Computed values

When a (110) superlattice of rock-salt MgO and BeO (5 and 1 cation planes in turn, stress-free) is calculated with r2SCAN+rVV10 (remark: not checked against measurements), the E − [0.833 E(rs-MgO) + 0.167 E(wz-BeO)] is 171.3 meV per formula unit.